Computed values

Within r2SCAN, La2MnZrS6 (P21/c, #14) (at 300 K) is found to have a lattice heat conductivity of 1.6 W/mK, an isotope-pure lattice thermal conductivity (LTC) of 1.6 W/mK, a polycrystalline lattice thermal conductivity (100 nm grain size) of 1.2 W/mK, a lattice contribution to the thermal diffusivity of 0.93 mm²/s, a constant-volume heat capacity of 1.69 MJ/(m³ K) and a heat-capacity-weighted anharmonic linewidth (% of frequency) of 3.4.